Task: estimate the DFT-PBEsol result for InAl₂N₃ [Cmc2₁, #36].
Answer: static relative permittivity 10.3

Task: estimate the DFT-PBEsol result for B1 NaF.
Answer: static relative permittivity 5.3
Measurements on NaF (Fm-3m) find a static permittivity of 5.07 (rock salt).

Task: estimate the DFT-PBE result for half-Heusler TiNiSi (remark: doubtful).
Answer: static relative permittivity 28.1

Task: estimate the DFT-PBEsol result for La₂O₂Te [I4/mmm, #139].
Answer: static relative permittivity 21.4

Q: What does DFT-PBEsol give for SnSiGe2O8 [Imm2]?
A: The static relative permittivity is 15.3.

Q: What does DFT-PBEsol give for ordered Al₀.₅Ga₀.₅P [P4̄m2, #115]?
A: The static relative permittivity is 11.6.

Task: estimate the DFT-PBEsol result for NaLiAl₂O₄ [C2/m, #12].
Answer: static relative permittivity 12.7

Task: estimate the DFT-PBEsol result for ilmenite NaSbO₃.
Answer: static relative permittivity 7.8